Simulation summary

unmodified RuAl (110) surface, ordered monolayer of the phosphonic acid C6H2F5O3P (R-PO(OH)2 → RPO3H* + ½ H2, R = pentafluorophenyl), 3.99 molecules per nm², 2 per cell / rev-vdW-DF2 (remark: this kind of calculation missed its lab check; r2SCAN+rVV10's magnetism here may be an artefact) / monolayer thickness (from the uncoated surface's top atom to the molecules', not counting H) 8.7 Å
Ir(C2H4)2Cp adsorbed on Ir(111) precovered with 7.4 O per nm², 1.61 nm² cell / rev-vdW-DF2 (remark: this method missed its lab check on clean surfaces) / formation energy (against Ir(C2H4)2Cp(g)) -1.43 eV / change in adsorption energy from the clean surface (positive if weaker) -0.37 eV
S-adsorbed Nb(110) (θ = 4.3 S/nm², initially adsorbate-free surface), reaction S(g) → S(surface), 0.92 nm² cell / r2SCAN+rVV10 (remark: this method missed its lab check) / mean reaction energy (from zero up to this coverage) -6.85 eV
the reaction CH3CH(CH3)OH* → CH3CH(CH2)OH* + H* on Mo(110) precovered with 2.3 acac per nm², 1.75 nm² cell, acac: acetylacetonate / rev-vdW-DF2 (remark: this method missed its lab check on clean surfaces' barriers; the layer has a lower arrangement that the search missed; any barrier to entering the layer is left out) / energy of the transition state relative to the gas-phase reactant 0.23 eV
fluorinated monoclinic ZrO2(-111), with 18.0 F per nm², reaction Zr(HCOO)3* + F* + HCOOH(g) → Zr(HCOO)4* + HF(g) at a top Zr atom (originally bonded to 6 F; already out on the surface, 6.4 Å from its lattice site), in a rebuilt form of the surface, 1.33 nm² cell / HSE06-D3(BJ)//r2SCAN+rVV10 (remark: not checked against measurements; includes a rearrangement of the surface; the last uptake includes an O atom's return to its site; the surface has many rebuilt forms, and lower ones may exist; the surface is metastable, as it has a lower form) / reaction energy of the ligand's uptake -0.26 eV
amorphous In-Ga-Zn oxide (In:Ga:Zn = 1:3:6), O atom (bonded to 3 Zn; 3.63 Å from the defect) at an O vacancy (charge +2; the missing O was bonded to 2 Ga and 1 Zn; nearest metals Ga at 1.6 Å, Ga at 2.0 Å, Zn at 2.4 Å, Ga at 3.3 Å and Zn at 3.3 Å) / LAK on r2SCAN geometries (remark: such values missed their lab check; a learned potential made the glass; includes a lasting rearrangement of the glass) / quadrupole coupling C_Q of ¹⁷O 3.49 MHz
hydroxylated monoclinic ZrO2(001), with 7.5 bridging OH per nm², reaction O-H* + Ta(NtBu)(NEt2)3 → O-Ta(NtBu)(NEt2)2* + HNEt2 (first ligand exchange), 1.07 nm² cell / ωB97M-V//r2SCAN+rVV10 (remark: r2SCAN+rVV10 missed its lab check on barriers; a lower path may exist; crowded by its periodic images) / activation barrier (from the adsorbed state) 0.38 eV / transition-state energy (relative to the separated reactants) -1.38 eV / reverse barrier (from the adsorbed products) 0.70 eV
cyclo[C(CHC)CH(O)CHCHCH]_ads → cyclo[C(CHC)CH(O)CHCCH]_ads + H_ads at the rhodium (100) surface / harmonic transition-state theory on RPBE//rev-vdW-DF2 / log10 of the forward rate constant in s⁻¹ (200 °C) 3.3 / log10 of the forward rate constant in s⁻¹ (300 °C) 5.1 / log10 of the forward rate constant in s⁻¹ (400 °C) 6.3 / log10 of the backward rate constant in s⁻¹ (300 °C, per site at unit coverages) 9.2
HfO2:Ca (Pca2₁, 6.25% cation-site substitution, 3.12% of O sites vacant for charge balance), (001) film at 0% biaxial strain, one quasi-random Hf30Ca2O62 cell, uniform polarization reversal with oxygen crossing the cation planes, through Pbcm / HSE06 on r2SCAN+rVV10 geometries / calculated band gap (at the transition state) 5.0 eV
Al3GaP4 (space group P-43m), Ru interstitial (Ru_i), an ordered alloy, with the pure elements as reservoirs / HSE06 (remark: a lower state may be missing; a hybrid suits this metal reservoir poorly; not checked against measurements) / formation energy with Fermi level in mid gap 1.89 eV / most stable charge with Fermi level in mid gap 1 e / formation energy with Fermi level at valence band top (charge +2) 0.01 eV / formation energy with Fermi level at valence band top (charge +1) 0.74 eV / formation energy with Fermi level at valence band top (charge 0) 2.04 eV / formation energy with Fermi level at valence band top (charge -2) 6.30 eV
clean Al(111), reaction SiH4 → SiH3* + H* (dissociative adsorption), 1.10 nm² cell / r2SCAN+rVV10 / Si-H distance at the transition state (a bond that the reaction breaks) 1.80 Å / lower bound on the transition state's imaginary frequency 176 cm-1
a-InGaZnO4 (low density, 4.75 g/cc), O atom (neighbours Ga at 1.89 Å (which has 5 O), Zn at 1.97 Å (4 O), In at 2.04 Å (5 O)), defect-free, quenched sample 7, 1 eV broadening, energy scale calibrated to ZnO's measured peak / r2SCAN with half a core hole (remark: not checked against measurements; a learned potential made the glass) / peak cross-section of the O K-edge absorption (1st of 3 peaks) 0.98 Mb / peak cross-section of the O K-edge absorption (2nd of 3 peaks) 1.00 Mb / peak cross-section of the O K-edge absorption (3rd of 3 peaks) 0.60 Mb
amorphous Ga2O3, O atom (bonded to 3 Ga; 3.59 Å from the defect) at interstitial H (charge +1; as a hydroxyl; nearest metals Ga at 2.4 Å, Ga at 2.4 Å, Ga at 2.8 Å, Ga at 3.0 Å and Ga at 3.3 Å) / LAK on r2SCAN geometries (remark: such values missed their lab check; a learned potential made the glass) / quadrupole coupling C_Q of ¹⁷O 5.37 MHz
CH3CH* dissociation into CH3* and CH* on the Hf/N-terminated HfN(100) surface / rev-vdW-DF2 (remark: not checked against measurements) / reaction energy (each species adsorbed separately) 0.23 eV
amorphous oxide with a metal composition of In:Ga:Zn = 5:1:6, O atom (bonded to 1 In and 2 Zn; 3.41 Å from the defect) at an O vacancy holding one H (charge +1; as H on metal; the missing O was bonded to 2 In and 2 Zn; nearest metals Zn at 2.0 Å, In at 2.1 Å, In at 2.1 Å, Ga at 3.7 Å and Ga at 3.7 Å) / HSE06 on r2SCAN geometries (remark: such values missed their lab check; a learned potential made the glass; includes a lasting rearrangement of the glass) / quadrupole coupling C_Q of ¹⁷O 3.25 MHz
amorphous In-Ga-Zn oxide (In:Ga:Zn = 2:3:1), Ga atom (bonded to 5 O; 2.84 Å from the defect) at interstitial H (charge -1; as H on metal; nearest metals Ga at 1.5 Å, Ga at 2.4 Å, Ga at 2.8 Å, Ga at 3.1 Å and Ga at 3.3 Å) / HSE06 on r2SCAN geometries (remark: such values missed their lab check; a learned potential made the glass; usually not the lowest form at this charge; includes a lasting rearrangement of the glass) / quadrupole coupling C_Q of ⁷¹Ga -23.7 MHz